Simulation summary

Task: estimate the binary-encounter-Bethe (BEB) theory on G0W0 levels//ωB97X-D3(BJ) result for gaseous LiH (name: lithium hydride) (remark: not checked against measurements).
Answer: electron ionization (EI) cross-section peak energy 36 eV

Q: What does binary-encounter-Bethe (BEB) theory on G0W0 levels//ωB97X-D3(BJ) give for gaseous BiH2 (name: bismuth dihydride) (remark: not checked against measurements)?
A: The electron ionization (EI) cross-section peak energy is 49 eV.

Q: What does binary-encounter-Bethe (BEB) theory on G0W0 levels//ωB97X-D3(BJ) give for gaseous InMe2(NH2) (name: amidodimethylindium) (remark: not checked against measurements)?
A: The electron ionization (EI) cross-section peak energy is 74 eV.

Task: estimate the binary-encounter-Bethe (BEB) theory on G0W0 levels//ωB97X-D3(BJ) result for gaseous InF3 (name: indium trifluoride) (remark: not checked against measurements).
Answer: electron ionization (EI) cross-section peak energy 117 eV

Q: What does binary-encounter-Bethe (BEB) theory on G0W0 levels//ωB97X-D3(BJ) give for gaseous CFCl (name: chlorofluoromethylene) (remark: not checked against measurements)?
A: The electron ionization (EI) cross-section peak energy is 85 eV.

Task: estimate the binary-encounter-Bethe (BEB) theory on G0W0 levels//ωB97X-D3(BJ) result for gaseous GeFCl2 (name: dichlorofluorogermyl radical) (remark: not checked against measurements).
Answer: electron ionization (EI) cross-section peak energy 75 eV

Task: estimate the binary-encounter-Bethe (BEB) theory on G0W0 levels//ωB97X-D3(BJ) result for gaseous SiHCl2 (name: dichlorosilyl radical) (remark: not checked against measurements).
Answer: electron ionization (EI) cross-section peak energy 65 eV

Q: What does binary-encounter-Bethe (BEB) theory on G0W0 levels//ωB97X-D3(BJ) give for gaseous MgMeCl (name: chloro(methyl)magnesium) (remark: not checked against measurements)?
A: The electron ionization (EI) cross-section peak energy is 62 eV.